Simulation summary

formula, symmetry, theory, crystallographic density D_x [g/cc], energy relative to competing phases [meV atom⁻¹], E_coh [eV atom⁻¹]
MgAl28O42, P3, r²SCAN, 3.85, 76, 6.32